Computed values

tetragonal CdMnSc2C in P4/mmm by DFT-HSE06 → density of electronic states g(E) within roughly 0.4 eV on either side of the Fermi level 0.320 states/eV per atom, maximum local spin moment 3.509 Bohr magnetons